DFT results

tetragonal zirconium copper phosphide ZrCuP [P4/nmm] by r²SCAN => mean Bader atomic volume of zirconium 14.7 Å3, mean Bader atomic volume of copper 11.3 Å3, mean Bader atomic volume of phosphorus 18.6 Å3
VNi6Zn [P4/mmm] by r²SCAN => mean Bader atomic volume of vanadium 8.9 Å3, mean Bader atomic volume of nickel 11.3 Å3, mean Bader atomic volume of zinc 10.5 Å3